Calculations on Ba₂InSbS₅ in #36 with r2SCAN with spin–orbit coupling yield a thermoelectric power of the undoped crystal at 900 K with density-of-states scattering of -312 uV/K.
With r2SCAN with spin–orbit coupling, we obtain for Sc2TeSe2 in Immm (remark: The undoped crystal's own electrons and holes change the coefficient by 10 μV/K or more up to 10¹⁸ per cm³ at 900 K, and the second set's often at heavier doping and lower temperature too. Those values hang on the gap, and on giving electrons and holes the same relaxation time. r2SCAN usually makes a gap too narrow. HSE06 gives these bands a gap of 1.16 eV) a thermoelectric power of the undoped crystal at 600 K with density-of-states scattering of 603 uV/K and a thermoelectric power of the undoped crystal at 900 K with density-of-states scattering of 393 uV/K.
Calculations on Sn₂TeS₆ in #162 with HSE06 with spin–orbit coupling yield a thermoelectric power of the undoped crystal at 900 K with density-of-states scattering of 39 uV/K.
With r2SCAN with spin–orbit coupling, we obtain for LaAuSn in #186 (remark: The undoped crystal's own electrons and holes change the coefficient by 10 μV/K or more up to 10²⁰ per cm³ at 300 K, up to 10²⁰ at 600 K and up to 10²⁰ at 900 K, and the second set's often at heavier doping and lower temperature too. Those values, of which some even have their sign reversed, hang on the overlap, and on giving electrons and holes the same relaxation time. r2SCAN can close a real gap) a thermoelectric power of the undoped crystal at 300 K with density-of-states scattering of 57 uV/K, a thermoelectric power of the undoped crystal at 600 K with density-of-states scattering of 23 uV/K and a thermoelectric power of the undoped crystal at 900 K with density-of-states scattering of 29 uV/K.
Calculations on barium monogermanide in #63 with r2SCAN with spin–orbit coupling (remark: The undoped crystal's own electrons and holes change the coefficient by 10 μV/K or more up to 10²⁰ per cm³ at 300 K, up to 10²¹ at 600 K and up to 10²¹ at 900 K, and the second set's often at heavier doping and lower temperature too. Those values, of which some even have their sign reversed, hang on the overlap, and on giving electrons and holes the same relaxation time. r2SCAN can close a real gap. HSE06 gives these bands no gap) yield a thermoelectric power of the undoped crystal at 300 K with density-of-states scattering of 42 uV/K, a thermoelectric power of the undoped crystal at 600 K with density-of-states scattering of 51 uV/K and a thermoelectric power of the undoped crystal at 900 K with density-of-states scattering of 45 uV/K.
With HSE06 with spin–orbit coupling, we obtain for IrSbP in #14 a thermoelectric power of the undoped crystal at 900 K with density-of-states scattering of 695 uV/K.
With HSE06 with spin–orbit coupling, we obtain for CuHg₂AlS₄ in #82 a thermoelectric power of the undoped crystal at 900 K with density-of-states scattering of -712 uV/K.
Calculations on 2H-tungsten ditelluride in #194 with HSE06 with spin–orbit coupling yield a thermoelectric power of the undoped crystal at 600 K with density-of-states scattering of 424 uV/K and a thermoelectric power of the undoped crystal at 900 K with density-of-states scattering of 276 uV/K.